- Sr2CAs2BrI [Cm]: HISS+SOC calculated minimum vertical band gap 1.977 eV